First-principles data

Calculations on KGaGeSe$_{2}$S$_{2}$ (#5) with AK13 yield a hole conductivity effective mass (directional harmonic mean) of 2.466 m₀.